Task: estimate the PBEsol result for the (100) surface of LaCuZnGa2 in I-4m2 (6.4 Å film).
Answer: work function 3.79 eV

Q: What does PBEsol give for the (001) surface of VPd2NiGe2 in P-4m2 (13.3 Å film)?
A: The work function is 4.72 eV.

Q: What does PBEsol give for a HfZrAs$_2$S$_2$(1 0 0) slab in Imm2 (slab thickness = 3.6 Å)?
A: The work function is 3.98 eV.

Q: What does r2SCAN give for a Pt$_3$SSe$_3$Te$_2$(0 1 0) slab in Cm (slab thickness = 5.8 Å)?
A: The work function is 5.02 eV.

Task: estimate the PBEsol result for a La$_2$Rh$_2$Zn(0 0 1) slab in C2/c (slab thickness = 11.5 Å).
Answer: work function 3.57 eV

Task: estimate the r2SCAN result for a CoCuAl$_3$(11-20) slab in R3m (slab thickness = 5.5 Å) (remark: doubtful).
Answer: work function 4.27 eV

Task: estimate the BEEF-vdW result for a (110) thin film of HfIrSn (roughly 9 Å in thickness, outermost Ir sites occupied by Pt).
Answer: work function 4.50 eV

Task: estimate the HSE06 result for a VCu$_2$(10-10) slab in P6/mmm (slab thickness = 10.7 Å).
Answer: work function 5.06 eV